We ran DFT-LDA on CoGa$_{2}$Al$_{6}$(001) in Immm (12.5 Å slab) and found that its workfunction is 4.6 eV.

We ran r2SCAN meta-GGA on the (110) surface of NbRu2RhAl2 in P4mm (6.5 Å film) and found that its workfunction is 4.7 eV.

We ran HSE06 hybrid DFT on Pd$_{5}$Ni(101) in P4/mmm (10.6 Å slab) and found that its workfunction is 4.6 eV.

When PdAu$_{2}$(10-11) in R-3m (8.6 Å slab) is calculated with DFT (PBEsol), the workfunction is 5.2 eV.

When a (101) film of CaCu4Zn4 (about 11 Å thick (on the ordered crystal's own axes), with Mn for the outermost Cu) is calculated with r2SCAN meta-GGA, the workfunction is 3.9 eV.

When MgHf$_{4}$N$_{5}$(001) in I4/m (8.9 Å slab) is calculated with HSE12s, the workfunction is 1.6 eV.

We ran DFT (PBEsol) on AuCuF$_{6}$(010) in P2$_{1}$/c (8.3 Å slab) and found that its workfunction is 8.5 eV.

When Ta$_{3}$Pd(100) in Cmmm (3.4 Å slab) is calculated with mBEEF, the workfunction is 4.3 eV.